Computed values

r²SCAN+rVV10 predicts that the etch step (*O)3Si(CH3) + HF(g) → (*O)3SiF + CH4(g) (HF replacing CH3) on (101) surface of α-cristobalite SiO₂ with a single-silanol density of 4.9 nm⁻² (1.63 nm² surface cell) has a zero-point vibrational energy (ZPVE) correction to the barrier height from the adsorbed state of -0.09 eV, a vibrational zero-point correction to the saddle-point energy relative to the infinitely separated reactants of 0.00 eV, a zero-point energy correction to the adsorption energy prior to reaction of 0.09 eV and a zero-point energy correction to the reaction energy from separated reactants to separated products of 0.05 eV.

r²SCAN+rVV10 gives the reaction SiH2(g) + Cl* → SiH2Cl* (insertion in a surface bond) at a surface Si atom on Si(110)-Cl surface (1.25 nm² surface cell) (remark: includes the strain of a crowded layer) a ZPE(TS) − ZPE(adsorbed state) of 0.03 eV.

r²SCAN+rVV10 gives the reaction GeH4(g) → GeH3* + H* (dissociative adsorption; GeH3 goes to the Ge atom and H to the Si atom) at neighbouring atoms of two dimers in one row (bare Si and bare Ge) on bare Si(001)-2×1 surface (2.36 nm² surface cell) a ZPE(TS) − ZPE(adsorbed state) of -0.06 eV, a ZPE contribution to the saddle-point energy relative to the separated reactants of -0.02 eV and a ZPE correction to the adsorption energy of the unreacted adsorbed state of 0.03 eV.